DFT results

formula	case	functional	remark	surface-normal component of the infrared intensity per cell [km/mol]
amorphous SiO₂ with 4.1 OH/nm²	band of the O-H stretch of hydrogen-bonded OH bonded to Si (the higher in wavenumber of 2 such; one mode per cell) at the reacting site after the step (O)2Hf(NEtMe)2* + H2O → (O)2Hf(NEtMe)(OH)* + HNEtMe (earlier: Hf(NEtMe)4 binds at O-H and loses NEtMe as HNEtMe, then the grafted group loses NEtMe as HNEtMe to another O-H), cell area 1.5 nm²	r²SCAN+rVV10	not checked against measurements; one small patch, and a learned potential made the glass; the product may have lower forms	11
amorphous Si₃N₄ at surface coverages of 4.3 nm⁻² for NH₂ and 4.3 nm⁻² for NH	band of the antisymmetric Si-N stretch of N bonded to Hf and three Si (the lower in wavenumber of 2 such; one mode per cell) at the reacting site after the step N-H* + HfCl4 → N-HfCl3* + HCl, cell area 1.2 nm²	rev-vdW-DF2	not checked against measurements; one small patch, and a learned potential made the glass; the product may have lower forms	10